{"compound": "PdCoGe", "space_group": "P-62m", "system": "Mn at the Co position, 1 in 9", "method": "SOGGA", "remark": "not the ground state; doubtful: it includes the strain energy of another functional's geometry", "substitutional energy [eV]": -0.5}
{"compound": "Sr2Zn2As3", "space_group": "C2/m", "system": "Hg at the Zn position (site 1 of 2), 1 in 12", "method": "r²SCAN", "substitutional energy [eV]": 0.8}
{"compound": "TiMn2Al", "space_group": "Fm-3m", "system": "In at the Al position, 1 in 8", "method": "PBEsol", "remark": "doubtful", "substitutional energy [eV]": 1.4}
{"compound": "Cd2Hg2SSe3", "space_group": "Pm", "system": "Te at the Se position (site 1 of 3), 1 in 12", "method": "PET-OMat-S (machine-learned potential)", "substitutional energy [eV]": 0.2}
{"compound": "RhPd4Zn5", "space_group": "P4/mmm", "system": "Cd substituting for Zn (site 1 of 3), 1 in 20", "method": "r²SCAN", "substitutional energy [eV]": 0.6}
{"compound": "Ti5Rh3", "space_group": "Im-3m", "system": "Cu at the Rh position, 1 in 12", "method": "optB88-vdW", "remark": "doubtful: it includes the strain energy of another functional's geometry", "substitutional energy [eV]": 1.6}
{"compound": "Hf2Pt3Ni3", "space_group": "P63/mmc", "system": "Y at the Hf position (site 2 of 2), 1 in 12", "method": "HSE06", "substitutional energy [eV]": 0.3}
{"compound": "Ti2VAu", "space_group": "P42/mmc", "system": "W at the Ti position, 1 in 16", "method": "r²SCAN", "substitutional energy [eV]": 0.9}
{"compound": "FeIr5", "space_group": "P4/mmm", "system": "Al at the Fe position, 1 in 8", "method": "r²SCAN", "remark": "doubtful", "substitutional energy [eV]": -1.3}
{"compound": "AgNCO", "space_group": "R-3", "system": "B substituting for N, 1 in 12", "method": "r²SCAN", "remark": "doubtful: the cell isn't fully relaxed", "substitutional energy [eV]": -0.2}
{"compound": "Ni3In2Se2 shandite", "system": "Pt at the Ni position, 1 in 12", "method": "MACE-MPA-0 (machine-learned potential)", "substitutional energy [eV]": -0.2}
{"compound": "wurtzite-stannite CZGS", "system": "Ag at the Cu position, 1 in 8", "method": "MACE-MPA-0 (machine-learned potential)", "substitutional energy [eV]": 0.5}